Calculated properties

compound	system	functional	net atomic charge of Pt from Bader analysis, defect charge state +3 [e]	net atomic charge of Pt from Bader analysis, defect charge state +1 [e]	net atomic charge of Pt from Bader analysis, defect charge state -1 [e]	net atomic charge of Pt from Bader analysis, defect charge state -3 [e]
orthorhombic Sb2Se3	platinum on the antimony site (Pt_{Sb}), Wyckoff 4c, CN = 6 (Se), d_avg = 2.95 Å	r²SCAN+rVV10	0.19	0.22	0.01	-0.25